Simulation summary

Q: What does hybrid DFT (HSE06) give for the Sn(Si)–N(i) pair in c-silicon (charge 0, spin 1/2, about Cs symmetry, nucleus: Si with 4 Si at 2.33 to 2.36 Å, 3.75 Å from the atom with the most spin, mean of 2 alike) (remark: sensitive to the k-mesh)?
A: The Voronoi spin population of the atom is 0.030 electrons, the l = 0 projected spin population in the atom's PAW sphere is 0.003 electrons, the PAW-sphere p spin population of the atom is 0.008 electrons and the d contribution to the site's PAW-sphere spin magnetisation is 0.001 electrons.

Task: estimate the PBEsol on HSE06 geometries result for the O(C)–V(Si) pair in 4H-silicon carbide (P63mc, no. 186) (4H polytype, charge -1, spin 1/2, on the hexagonal site of C and the quasi-cubic site of Si, about C1 symmetry, nucleus: Si with 4 C at 1.83 to 1.90 Å, 1.83 Å from the atom with the most spin).
Answer: Voronoi spin population of the atom 0.012 electrons

Q: What does r2SCAN on HSE06 geometries give for the F(O)–F(i) pair in monoclinic hafnium oxide (charge +1, spin 1/2, on the O site with 3 Hf at a mean 2.08 Å, about C1 symmetry, nucleus: Hf with 7 O at 2.04 to 2.24 Å, 4.24 Å from the atom with the most spin) (remark: a lower, rearranged state exists)?
A: The Voronoi spin population of the atom is 0.006 electrons.